Simulation summary

chalcopyrite copper gallium ditelluride / HSE / maximum directional lattice thermal conductivity κ_lat at T = 300 K (BTE with HSE06 force constants): 10.29 W m-1 K-1
trigonal PbBAsO5 [P31, no. 144], temperature: 300 / HSE / maximum directional lattice thermal conductivity κ_lat at T = 300 K (BTE with HSE06 force constants): 2.22 W m-1 K-1 / isotropic average of κ_l at 300 K in the absence of isotopic disorder (HSE06 Boltzmann transport calculation): 1.17 W m-1 K-1 / Γ_4ph/Γ_total of heat-carrying modes (300 K, BTE, HSE06): 18.4 % / cutoff MFP giving half of the total lattice thermal conductivity at 300 K by the BTE with the HSE06 hybrid functional: 1.9 nm / κ_ph(300 K) along a from HSE06 Boltzmann transport calculations: 0.61 W m-1 K-1 / κ_L along b at 300 K (BTE, HSE06): 0.61 W m-1 K-1
hexagonal strontium gallate [P63, no. 173], temperature: 300 / HSE / maximum directional lattice thermal conductivity κ_lat at T = 300 K (BTE with HSE06 force constants): 1.04 W m-1 K-1 / isotropic average of κ_l at 300 K in the absence of isotopic disorder (HSE06 Boltzmann transport calculation): 1.03 W m-1 K-1 / Γ_4ph/Γ_total of heat-carrying modes (300 K, BTE, HSE06): 24.8 % / cutoff MFP giving half of the total lattice thermal conductivity at 300 K by the BTE with the HSE06 hybrid functional: 2.7 nm / κ_ph(300 K) along a from HSE06 Boltzmann transport calculations: 1.02 W m-1 K-1 / κ_L along b at 300 K (BTE, HSE06): 1.02 W m-1 K-1
monoclinic CaLaAl3O7 [P21, no. 4] / HSE / maximum directional lattice thermal conductivity κ_lat at T = 300 K (BTE with HSE06 force constants): 1.98 W m-1 K-1
β-dialuminium titanium pentaoxide [Cmcm, no. 63], temperature: 300 / HSE / maximum directional lattice thermal conductivity κ_lat at T = 300 K (BTE with HSE06 force constants): 12.59 W m-1 K-1 / isotropic average of κ_l at 300 K in the absence of isotopic disorder (HSE06 Boltzmann transport calculation): 11.46 W m-1 K-1 / Γ_4ph/Γ_total of heat-carrying modes (300 K, BTE, HSE06): 9.7 % / cutoff MFP giving half of the total lattice thermal conductivity at 300 K by the BTE with the HSE06 hybrid functional: 99.4 nm / κ_L along b at 300 K (BTE, HSE06): 12.59 W m-1 K-1 / c-axis lattice thermal conductivity at 300 K from the Boltzmann transport equation with HSE06: 11.34 W m-1 K-1 [lab value: thermal conductivity 2 W/(m K)]
trigonal GaSiO3 [P-31m, no. 162] / HSE / maximum directional lattice thermal conductivity κ_lat at T = 300 K (BTE with HSE06 force constants): 50.75 W m-1 K-1
tetragonal Ag2MgGeO4 [I-4, no. 82] / HSE / maximum directional lattice thermal conductivity κ_lat at T = 300 K (BTE with HSE06 force constants): 1.09 W m-1 K-1 / relative increase in HSE06 κ_ph at T = 300 K with all elements monoisotopic: 0.3 %
tetragonal CuHg2InS4 [I-42m, no. 121], temperature: 300 / HSE / maximum directional lattice thermal conductivity κ_lat at T = 300 K (BTE with HSE06 force constants): 2.10 W m-1 K-1 / isotropic average of κ_l at 300 K in the absence of isotopic disorder (HSE06 Boltzmann transport calculation): 1.92 W m-1 K-1 / Γ_4ph/Γ_total of heat-carrying modes (300 K, BTE, HSE06): 36.9 % / cutoff MFP giving half of the total lattice thermal conductivity at 300 K by the BTE with the HSE06 hybrid functional: 25.0 nm / κ_ph(300 K) along a from HSE06 Boltzmann transport calculations: 2.10 W m-1 K-1 / κ_L along b at 300 K (BTE, HSE06): 2.10 W m-1 K-1